Simulation summary

single interstitial K atom in a-ZnSnO3, Fermi level at mid-gap
functional: HSE06 on r2SCAN geometries
remark: not checked against measurements; a learned potential made the glass
most stable charge state: 1 e